surface reaction Al(CH₃)₂ClI* + TiI₃* → Ti(CH₃)I₃* + Al(CH₃)ClI* on the Al-terminated γ-TiAl(110) surface / harmonic transition-state theory on r2SCAN+rVV10//rev-vdW-DF2 (remark: the same calculation in rev-vdW-DF2 missed its lab check on barriers; the saddle is only one stage's, and another may be higher; the barrier may be too low, as DFT didn't follow the whole path; DFT didn't follow the whole path; the slab's lower magnetic state isn't used) / log10 of the forward rate constant in s⁻¹ (200 °C, per site at unit coverages): 2.8 / log10 of the forward rate constant in s⁻¹ (300 °C, per site at unit coverages): 4.4 / log10 of the forward rate constant in s⁻¹ (400 °C, per site at unit coverages): 5.5 / log10 of the backward rate constant in s⁻¹ (300 °C, per site at unit coverages): 1.1
reaction RuF₅* + AlCl₂* → RuF₄* + AlCl₂F* on the Al-terminated RuAl(100) surface / harmonic transition-state theory on optB88-vdW//rev-vdW-DF2 (remark: the same calculation in rev-vdW-DF2 missed its lab check on barriers) / log10 of the forward rate constant in s⁻¹ (200 °C, per site at unit coverages): 6.8 / log10 of the forward rate constant in s⁻¹ (300 °C, per site at unit coverages): 7.9 / log10 of the forward rate constant in s⁻¹ (400 °C, per site at unit coverages): 8.7 / log10 of the backward rate constant in s⁻¹ (300 °C, per site at unit coverages): -15.0